formula, system, functional, remark, ΔE_sol per atom from N2(g) at the lowest-energy site [eV]
excess nitrogen atom in a-Ru37Ta37N26, "average over simulation cells, zero-point energy not included", r2SCAN meta-GGA, not checked against measurements; a learned potential made the glass, -1.27